Hg2Zn2Se2TeS in No. 160, (11-20) slab, t_film = 10.7 Å; DFT-HSE06; computed smallest direct gap: 1.589 eV
Sn2STe in Cm, (010) surface, 8.5 Å film; DFT-PBEsol; computed smallest direct gap: 0.737 eV